Computed values

gas-phase dissociation SiCl3(OSiMe3) → SiCl2(OSiMe3) + Cl by B2GP-PLYP-D3(BJ)//ωB97X-D3(BJ) (remark: not checked against measurements) => BDE at 0 K 4.75 eV
gas-phase dissociation SeMe(CF3) → Se(CF3) + CH3 by CCSD(T)//ωB97X-D3(BJ) (remark: not checked against measurements) => BDE at 0 K 2.81 eV
unimolecular decomposition of CH3(g) to CH2(g) and H(g) by B2GP-PLYP-D3(BJ)//ωB97X-D3(BJ) (remark: not checked against measurements) => BDE at 0 K 4.67 eV
gas-phase dissociation SiMe2(NMe2)2 → SiMe2(NMe2) + NMe2 by B2GP-PLYP-D3(BJ)//ωB97X-D3(BJ) (remark: not checked against measurements) => BDE at 0 K 4.08 eV
gas-phase bond cleavage of CF3CH=CHCF3 giving CF3CHCCF3 + H, parent molecule: (E)-1,1,1,4,4,4-hexafluoro-2-butene by r2SCAN-D4//ωB97X-D3(BJ) (remark: not checked against measurements) => BDE at 0 K 4.66 eV
gas-phase dissociation HfCl(OMe) → HfCl + OCH3 by PBE0-D3(BJ)//ωB97X-D3(BJ) (remark: not checked against measurements; the spin-orbit correction may lower a closed shell slightly too much) => BDE at 0 K 5.15 eV
the gas-phase dissociation GaH2(NHtBu) → GaH2 + NHtBu by r2SCAN-D4//ωB97X-D3(BJ) (remark: not checked against measurements) => BDE at 0 K 3.52 eV
unimolecular decomposition of Sb(CF3)Cl2(g) to Sb(CF3)Cl(g) and Cl(g) by CCSD(T)//ωB97X-D3(BJ) (remark: not checked against measurements) => BDE at 0 K 3.33 eV
the gas-phase dissociation CrO2Cl → CrOCl + O by PBE0-D3(BJ)//ωB97X-D3(BJ) (remark: not checked against measurements) => BDE at 0 K 4.21 eV
gas-phase dissociation TiCp2Me → TiCp2 + CH3 by PBE0-D3(BJ)//ωB97X-D3(BJ) (remark: not checked against measurements) => BDE at 0 K 2.06 eV
unimolecular decomposition of CH3OO(g) to OCH3(g) and O(g), parent molecule: methylperoxyl radical by r2SCAN-D4//ωB97X-D3(BJ) (remark: not checked against measurements) => BDE at 0 K 2.67 eV
gas-phase dissociation GaCl(NMe2) → Ga(NMe2) + Cl by CCSD(T)//ωB97X-D3(BJ) (remark: not checked against measurements) => BDE at 0 K 2.43 eV